Computed values

crystal  space group  case  method  remark  result
monoclinic HfO2  P21/c  Ta–Ba complex (Ta_Hf–Ba_Hf), total magnetic moment 0 μB for q = -1 and 1 μB for q = -2  HSE06  such values missed their lab check  relaxation energy (charge -1, from the geometry of charge -2) 0.95 eV; Huang Rhys factor (charge -1, from the geometry of charge -2) 24; effective phonon energy (charge -1, along the -1/-2 configuration coordinate) 32 meV; relaxation energy (charge -2, from the geometry of charge -1) 0.89 eV; Huang Rhys factor (charge -2, from the geometry of charge -1) 23; effective phonon energy (charge -2, along the -1/-2 configuration coordinate) 31 meV
sapphire (Al2O3)  -  Ta substitutional on Al (Ta_Al), total magnetic moment 0 μB for q = +2 and 1 μB for q = +1  HSE06  such values missed their lab check  relaxation energy (charge +2, from the geometry of charge +1) 1.22 eV; Huang Rhys factor (charge +2, from the geometry of charge +1) 15; effective phonon energy (charge +2, along the +2/+1 configuration coordinate) 71 meV; relaxation energy (charge +1, from the geometry of charge +2) 1.23 eV; Huang Rhys factor (charge +1, from the geometry of charge +2) 16; effective phonon energy (charge +1, along the +2/+1 configuration coordinate) 70 meV
quartz (SiO2)  P3221  vacancy–Ge complex (v_O–Ge_Si), spin magnetic moments of 1 and 0 μB in charge states +1 and 0, respectively, metastable in charge state +1  HSE06  one charge is never the lowest (negative U); such values missed their lab check  relaxation energy (charge +1, from the geometry of charge 0) 1.34 eV; Huang Rhys factor (charge +1, from the geometry of charge 0) 44; effective phonon energy (charge +1, along the +1/0 configuration coordinate) 24 meV; relaxation energy (charge 0, from the geometry of charge +1) 2.30 eV; Huang Rhys factor (charge 0, from the geometry of charge +1) 47; effective phonon energy (charge 0, along the +1/0 configuration coordinate) 44 meV
hexagonal GaN  -  H–O complex (H_i–O_N), spin magnetic moments of 1 and 0 μB in charge states +1 and 0, respectively, metastable in charge state 0  HISS  one charge is never the lowest (negative U); the pair isn't bound at some charges; such values missed their lab check  relaxation energy (charge +1, from the geometry of charge 0) 1.09 eV; Huang Rhys factor (charge +1, from the geometry of charge 0) 25; effective phonon energy (charge +1, along the +1/0 configuration coordinate) 40 meV; relaxation energy (charge 0, from the geometry of charge +1) 0.84 eV; Huang Rhys factor (charge 0, from the geometry of charge +1) 22; effective phonon energy (charge 0, along the +1/0 configuration coordinate) 34 meV